Within DFT-HSE06, Ca2ScTaO6 [R3] is found to have a calculated E_gap of 5.7 eV. SrRuSi [P4/nmm, no. 129] was studied in DFT-HSE06, where its calculated E_gap equals 0.0 eV. Within DFT-HSE06, ZnWN₂ [P6₃/mmc, no. 194] is found to have a calculated E_gap of 0.0 eV. Within DFT-HSE06, BeIr₂O₄ [Pnma, no. 62] is found to have a calculated E_gap of 2.9 eV. CaZrN₂ [R-3m, no. 166] was studied in DFT-HSE06, where its calculated E_gap equals 1.4 eV. ditin trioxide (Sn₂O₃) [Pca2₁, no. 29] was studied in DFT-HSE06, where its calculated E_gap equals 2.3 eV. Within DFT-HSE06, yttrium oxyborate (Y₃BO₆) [Cmc2₁, no. 36] is found to have a calculated E_gap of 6.1 eV. Within DFT-HSE06, CuZnGeO4 [C2221] is found to have a calculated E_gap of 3.2 eV. Within r2SCAN+rVV10, CdIn₃₀TcSe₄₀S₈ [P1, no. 1] is found to have a calculated E_gap of 0.5 eV. magnesium chromate(VI) (MgCrO₄) [P3₁21, no. 152] was studied in DFT-HSE06, where its calculated E_gap equals 4.4 eV. Within DFT-r2SCAN, YTa₄C₅ [I4/m, no. 87] is found to have a calculated E_gap of 0.0 eV. ZnBeAsN₃ [Cc, no. 9] was studied in DFT-HSE06, where its calculated E_gap equals 4.4 eV. AlHf₂TaO₈ [P2, no. 3] was studied in DFT-HSE06, where its calculated E_gap equals 5.2 eV. Ta2FeRu3Al2 [P-4m2] was studied in DFT-HSE06, where its calculated E_gap equals 0.8 eV. SrMgPF [P4/nmm, no. 129] was studied in DFT-HSE06, where its calculated E_gap equals 2.5 eV. Within r2SCAN+rVV10, CsLiLa2Th5Sb8 [P3m1] is found to have a calculated E_gap of 0.0 eV.